Computed values

We ran CCSD(T)//ωB97X-D3(BJ) on the gas-phase dissociative ionization e⁻ + SiHMe(OEt) → SiMe(OEt) + H⁺ + 2 e⁻ (remark: not checked against measurements) and found that its thermodynamic threshold energy at 0 K is 15.84 eV.
We ran PBE0-D3(BJ)//ωB97X-D3(BJ) on the gas-phase ion-pair formation e⁻ + CF3COF → CF3CO⁺ + F⁻ + e⁻ (parent molecule: trifluoroacetyl fluoride) (remark: not checked against measurements) and found that its thermodynamic threshold energy at 0 K is 10.53 eV.
We ran ωB97M-V//ωB97X-D3(BJ) on the gas-phase dissociative electron attachment e⁻ + InMe(NEt2) → InMe⁻ + NEt2 (remark: not checked against measurements) and found that its thermodynamic threshold energy at 0 K is 0.91 eV.
When the gas-phase dissociative electron attachment e⁻ + MoCp2(OMe)2 → MoCp(OMe)2 + Cp⁻ is calculated with r²SCAN-D4//ωB97X-D3(BJ) (remark: not checked against measurements), the thermodynamic threshold energy at 0 K is 0.58 eV.
When e + GeH3(NH2) → NH2 + GeH3+ + 2e (dissociative ionization, gas phase) is calculated with CCSD(T)//ωB97X-D3(BJ) (remark: not checked against measurements), the thermodynamic threshold energy at 0 K is 11.54 eV.
We ran PBE0-D3(BJ)//ωB97X-D3(BJ) on the gas-phase dissociative electron attachment e⁻ + Mo(NtBu)2Cl2 → Mo(NtBu)Cl2⁻ + NtBu (remark: not checked against measurements; a ground state's spin is unsure) and found that its thermodynamic threshold energy at 0 K is 2.93 eV.
We ran ωB97M-V//ωB97X-D3(BJ) on the reaction Ru(O)H(g) + e⁻ → RuH⁻(g) + O(g) (remark: not checked against measurements; spin-contaminated) and found that its thermodynamic threshold energy at 0 K is 4.04 eV.
When the gas-phase dissociative ionization e⁻ + In(acac) → In + acac⁺ (rearranged) + 2 e⁻ (acac: acetylacetonato) is calculated with B2GP-PLYP-D3(BJ)//ωB97X-D3(BJ) (remark: not checked against measurements), the thermodynamic threshold energy at 0 K is 12.35 eV.
When gas-phase negative ion formation via e⁻ + TaF2Cl3 → TaFCl3 + F⁻ is calculated with r²SCAN-D4//ωB97X-D3(BJ) (remark: not checked against measurements), the thermodynamic threshold energy at 0 K is 2.44 eV.
We ran CCSD(T)//ωB97X-D3(BJ) on e + ScCl2I → I + ScCl2+ + 2e (dissociative ionization, gas phase) (remark: not checked against measurements) and found that its thermodynamic threshold energy at 0 K is 10.85 eV.
When the gas-phase dissociative electron attachment e⁻ + AlH(nPr) → Al(nPr) + H⁻ is calculated with ωB97M-V//ωB97X-D3(BJ) (remark: not checked against measurements), the thermodynamic threshold energy at 0 K is 1.14 eV.
When the gas-phase dissociative electron attachment e⁻ + TaCl5(thf) → TaCl4(thf)⁻ + Cl (thf: tetrahydrofuran) is calculated with B2GP-PLYP-D3(BJ)//ωB97X-D3(BJ) (remark: not checked against measurements), the thermodynamic threshold energy at 0 K is 2.55 eV.
When the gas-phase dissociative electron attachment e⁻ + Ni(MeCp)(OH) → Ni(MeCp)⁻ + OH is calculated with B2GP-PLYP-D3(BJ)//ωB97X-D3(BJ) (remark: not checked against measurements; a ground state's spin is unsure), the thermodynamic threshold energy at 0 K is 2.87 eV.
We ran PBE0-D3(BJ)//ωB97X-D3(BJ) on the gas-phase dissociative ionization e⁻ + ZnMe(nBu) → Zn(nBu) + CH3⁺ + 2 e⁻ (remark: not checked against measurements) and found that its thermodynamic threshold energy at 0 K is 13.00 eV.
We ran PBE0-D3(BJ)//ωB97X-D3(BJ) on the gas-phase dissociative electron attachment e⁻ + Zn(NiPr2) → Zn + NiPr2⁻ (remark: not checked against measurements) and found that its thermodynamic threshold energy at 0 K is -0.17 eV.
When the gas-phase dissociative ionization e⁻ + GeCl3(OSiH3) → GeCl3⁺ + SiH3O + 2 e⁻ is calculated with B2GP-PLYP-D3(BJ)//ωB97X-D3(BJ) (remark: not checked against measurements), the thermodynamic threshold energy at 0 K is 12.90 eV.
We ran ωB97M-V//ωB97X-D3(BJ) on the gas-phase dissociative electron attachment e⁻ + (SiMeCl2)2 → CH3SiClSiCl2CH3⁻ + Cl (parent molecule: 1,1,2,2-tetrachloro-1,2-dimethyldisilane) (remark: not checked against measurements) and found that its thermodynamic threshold energy at 0 K is 2.39 eV.
We ran B2GP-PLYP-D3(BJ)//ωB97X-D3(BJ) on the gas-phase dissociative ionization e⁻ + InOBr → InBr + O⁺ + 2 e⁻ (remark: not checked against measurements) and found that its thermodynamic threshold energy at 0 K is 15.89 eV.
When the gas-phase dissociative electron attachment e⁻ + InMe2(SiMe3) → InMe2⁻ + SiMe3 is calculated with ωB97M-V//ωB97X-D3(BJ) (remark: not checked against measurements), the thermodynamic threshold energy at 0 K is 1.48 eV.
When the gas-phase dissociative electron attachment e⁻ + InCpCl2 → InCpCl + Cl⁻ is calculated with r²SCAN-D4//ωB97X-D3(BJ) (remark: not checked against measurements), the thermodynamic threshold energy at 0 K is 0.02 eV.
We ran r²SCAN-D4//ωB97X-D3(BJ) on the gas-phase dissociative electron attachment e⁻ + Si(SiMe3)F3 → SiF3⁻ + SiMe3 (remark: not checked against measurements) and found that its thermodynamic threshold energy at 0 K is 1.32 eV.
We ran ωB97M-V//ωB97X-D3(BJ) on the gas-phase dissociative electron attachment e⁻ + SiMe2(SiMe3) → SiMe(SiMe3) + CH3⁻ (remark: not checked against measurements) and found that its thermodynamic threshold energy at 0 K is 2.79 eV.
We ran r²SCAN-D4//ωB97X-D3(BJ) on the gas-phase ion-pair formation e⁻ + Cu(OH)(dmap) → Cu(OH)⁻ + dmap⁺ (rearranged) + e⁻ (dmap: 1-dimethylamino-2-propoxo) (remark: not checked against measurements) and found that its thermodynamic threshold energy at 0 K is 7.37 eV.
We ran r²SCAN-D4//ωB97X-D3(BJ) on the reaction GeH2(SiH3)(g) + e⁻ → GeH(SiH3)⁻(g) + H(g) (remark: not checked against measurements) and found that its thermodynamic threshold energy at 0 K is 0.92 eV.